First-principles data

Crystal	Symmetry	Method	Remark	Theoretical bandgap [eV]
Hf4SnSe9Te	Cm, #8	optPBE-vdW	doubtful: the gap is so narrow that the bands may be crossed or inverted	0.02